{"compound": "AlPdF₆", "space_group": "C2/m", "method": "rev-vdW-DF2", "calculated band gap [eV]": 0.0}
{"compound": "RhMn", "space_group": "Pm3̄m", "method": "MGGAC", "reflectance at 589 nm [%]": 55.53, "refractive index at 589 nm": 2.329, "extinction coefficient at 589 nm": 3.141, "refractive index at 193 nm": 0.841, "extinction coefficient at 193 nm": 2.200}
{"compound": "AlNi₂Ti", "space_group": "P4/mmm", "method": "HSEsol", "calculated band gap [eV]": 0.0, "observed": "AlNi2Ti (Heusler, Fm-3m): band gap = 0 eV (a metal, no gap)"}
{"compound": "C₄₆H₂₆Br₆N₈O₁₂", "space_group": "P1̄", "system": "2 GPa", "method": "rVV10", "lattice constant a [Å]": 9.851, "lattice constant b [Å]": 9.448, "lattice constant c [Å]": 11.85, "density [g/cm³]": 2.253, "mean distance to the nearest neighbour [Å]": 1.222, "shortest distance from N to its first shell of neighbours [Å]": 1.068}